DFT results

the gas-phase protolysis Cu(P(CH3)3)Cp + HCl → Cu(P(CH3)3)Cl + CpH / ωB97X-D3(BJ) / Cu-Cl distance (new bond in the first product) 2.11 Å / Cu-Cl Mayer bond order (new bond in the first product) 0.97 / Hirshfeld charge on the Cu in the first product 0.21 e / H-C distance (new bond in the second product) 1.11 Å / H-C Mayer bond order (new bond in the second product) 0.92